DFT results

compound & symmetry & case & method & result & measured \\
\hline
strontium silver phosphide (SrAg2P) & I-4m2, #119 & - & optB88-vdW & density of states within about 0.2 eV of the Fermi energy 0.572 states/eV per atom; ⟨vF⟩ 3.515 10⁵ m/s & - \\
ordered Al2S2Te0.5Se0.5 & Cm, #8 & under biaxial strain of -4.5% in the (100) plane & r²SCAN+D3(BJ) & lowest zone-center optical phonon frequency (negative if imaginary) 39.82 1/cm & - \\
ordered Cd0.5Hg0.5Se0.25S0.5Te0.25 & Pm, #6 & uniaxially strained by +2% along [010] & SevenNet-l3i5 (machine-learned potential) & V/N 30 Å³ per atom & - \\
strontium copper oxide (SrCu2O2) & I41/amd, #141 & uniaxial ε_[001] = +2%, ε⊥ = 0 & optB86b-vdW & computed direct band gap 1.766 eV & unstrained SrCu2O2 (tetragonal, I41/amd): band gap = 3.3 eV (direct) \\